First-principles data

Within r2SCAN+rVV10, TiI4 adsorbed on Si(100)-(2×1), with one H on each dimer atom (coverage 0.85 per nm², intact) is found to have a shortest nonbonded distance from adsorbate Ti to surface H of 3.21 Å and a largest change in I-Ti bond length on adsorption of 0.005 Å.